We ran r²SCAN ΔSCF on r²SCAN+rVV10 geometries on a surface Ir atom (bonded to 9 Ir, and to C and Ru of the adsorbate; 0.2 Å above the adsorbate-free surface's top heavy atom) beside intact adsorbed RuCp2 on pristine Ir(111) (0.98 nm⁻² coverage) (remark: its lab check passed, but had no case like this; partly dissociated, with a bond stretched by over 18%; at best metastable, as a reacted form is lower) and found that its Ir 4f7/2 core-level binding energy (CLBE, Fermi-level reference, aligned to one measured peak) is 60.41 eV, its Ir 4f7/2 binding energy shift relative to the substrate peak is -0.40 eV, its initial-state Ir 4f7/2 chemical shift referenced to the substrate signal is -0.52 eV and its final-state term of ΔE_B(Ir 4f7/2) relative to the substrate peak is 0.12 eV.